Ca₄O₃F₂ (No. 12), (001) face, slab thickness = 14.3 Å | HSE03 (remark: doubtful: it includes the strain energy of another functional's geometry) | surface energy σ 0.37 J/m²
rutile HfO2 (P42/mnm), (001) surface, 4.8 Å film | DFT (PBEsol) | computed E_g 2.57 eV [measured: bulk HfO2 (amorphous): band gap = 5.7 eV (electron energy loss spectroscopy)]
WP₂ (tungsten diphosphide) (No. 12), Sr at the W position (Sr_W), on 1 of 12 sublattice sites | HSE06 hybrid DFT | substitution energy 3.85 eV
V₃WRu₂ (No. 65) | HSE06 hybrid DFT | mean density of states in a window of roughly ±0.4 eV centred on E_F 0.714 states/eV per atom
Sc₅RhGa₄ (No. 123), (110) face, slab thickness = 7.0 Å | r2SCAN meta-GGA | average nearest-neighbor distance 2.835 angstrom | geometric slab thickness excluding atomic radii 4.934 angstrom | minimum distance between any two atoms 2.608 angstrom
TaMn₂B₄ (No. 71), (010) face, slab thickness = 6.2 Å | HSE06 hybrid DFT (remark: doubtful: it includes the strain energy of another functional's geometry) | surface energy σ 3.41 J/m²
Hf2NbTe2 (I4/mmm) | r²SCAN+D3(BJ) | cell volume per atom 23.8 A^3/atom
InGeGaTe₃ (No. 156) | WC (remark: doubtful: it includes the strain energy of another functional's geometry) | formation energy from the elements -0.21 eV atom⁻¹
YCu3P2 (P-3m1), (11-20) surface, 3.9 Å film | DFT (PBEsol) | computed minimum direct band gap 0.504 eV
ScFeSi (No. 139), (100) face, slab thickness = 3.8 Å | HSE06 hybrid DFT | net magnetic moment μ 0.57 μB per atom
MgHfTi₂O₇ (No. 5), neutral Ti vacancy defect (v_Ti), supercell of 33 atoms | HSE06 hybrid DFT | computed widest gap in the density of states around E_F 2.377 eV | computed electronic gap between occupied and empty levels 2.377 eV | total magnetic moment per cell 4 μB | largest atomic spin magnetic moment 0.897 μB
TiCuAl (No. 38), Ag at the Cu position (Ag_Cu) (site 2 of 3), on 1 of 12 sublattice sites | optPBE-vdW | mean density of states in a window of roughly ±0.4 eV centred on E_F 0.811 states/eV per atom | spin polarization ratio near the Fermi energy -6.12 % | total magnetic moment per cell 12.24 μB | largest atomic spin magnetic moment 0.866 μB
Sn2HfF8, Ga substituting for Sn in a sheet, 1 in 8 | r2SCAN meta-GGA | computed widest gap in the density of states around E_F 1.904 eV | computed electronic gap between occupied and empty levels 1.904 eV
SrNi₂F₆ (No. 162), Cu at the Ni position (Cu_Ni), on 1 of 6 sublattice sites | LDA+U (remark: doubtful) | computed widest gap in the density of states around E_F 2.380 eV | computed electronic gap between occupied and empty levels 2.254 eV
orthorhombic magnesium germanium nitride (No. 33), Co at the Ge position (Co_Ge), 12.5% Co substitution | DFT (PBEsol) | computed electronic gap between occupied and empty levels 0.139 eV
CsCuSe₄ (No. 19), neutral Ar at an interstitial site (Arᵢ), 48-atom supercell, referenced to the pure elements | r²SCAN+rVV10 (remark: doubtful: it includes the strain energy of another functional's geometry) | energy of formation 1.06 eV
La3Au3Al4Ga2 (Cm) | r2SCAN meta-GGA | D_calc 7.711 g/cm^3 | average nearest-neighbor distance 2.737 angstrom | lattice parameter a 7.505 angstrom | b lattice parameter 13.01 angstrom | c-axis lattice parameter 6.077 angstrom | conventional-cell β 114.3 deg
In₃Ga₂AlAs₆ (No. 5) | HSE06 hybrid DFT | formation energy from the elements -0.42 eV atom⁻¹
BeHgZnTe₃ (No. 44), (010) face, slab thickness = 8.5 Å | sX-LDA | VBM depth below vacuum 5.50 eV
NaMnCl₃ (sodium manganese trichloride) (No. 148), neutral Mn vacancy defect (v_Mn), supercell of 30 atoms | r²SCAN+rVV10 | total magnetic moment per cell 23 μB | largest atomic spin magnetic moment 4.572 μB
Ag₂F₅ (No. 15), (100) face, slab thickness = 13.5 Å | HSEsol | mean density of states in a window of roughly ±0.2 eV centred on E_F 0.343 states/eV per atom
KCuC₂ (No. 131) | RS-DDH | computed widest gap in the density of states around E_F 3.852 eV | computed electronic gap between occupied and empty levels 3.852 eV
Pu₂Ir₃Rh₃B₄ (No. 191), Sc at the Pu position (Sc_Pu) (next to 6 B, 2 Pu and 12 Rh), on 1 of 4 sublattice sites | DFT (PBEsol) | mean density of states in a window of roughly ±0.4 eV centred on E_F 1.027 states/eV per atom | spin polarization ratio near the Fermi energy 63.89 % | total magnetic moment per cell 14.81 μB | largest atomic spin magnetic moment 4.730 μB
TaRu₂RhAl₂ (No. 99), neutral Rh vacancy defect (v_Rh) (site 1 of 2), 48-atom supercell, referenced to the pure elements | r2SCAN meta-GGA | energy of formation 2.85 eV
HfFeGe (No. 129) | HSE06 hybrid DFT | mean density of states in a window of roughly ±0.2 eV centred on E_F 0.359 states/eV per atom
Ba₂SbSnP (No. 11), (100) face, slab thickness = 22.1 Å | HSE06 hybrid DFT | surface energy σ 0.27 J/m²
AtCl₃ (No. 36) | r²SCAN+D3(BJ) (remark: doubtful: it relaxed to a cell whose proportions differ from the given one's by over 8%) | isotropic shear modulus μ (Hill approximation) 3.95 GPa | Young's modulus (Voigt–Reuss–Hill average) 10.67 GPa | ν_H 0.349
B8 aluminium phosphide | PBEsol+D3(BJ) | mean density of states in a window of roughly ±0.4 eV centred on E_F 0.186 states/eV per atom
Mg₃Hf₃Zr (No. 176) | r²SCAN+SOC | formation energy from the elements 0.09 eV atom⁻¹
PtSbSe (Pmn21), (010) surface, 20.7 Å film | HSE06 hybrid DFT (remark: doubtful: it includes the strain energy of another functional's geometry) | surface energy σ 1.26 J/m²
In3Ga2Sb5 (I-4m2), (100) surface, 4.5 Å film | r2SCAN meta-GGA | VBM depth below vacuum 4.95 eV
TiTaW₄ (No. 65), (100) face, slab thickness = 4.5 Å | HSE06 hybrid DFT | computed E_g 0.00 eV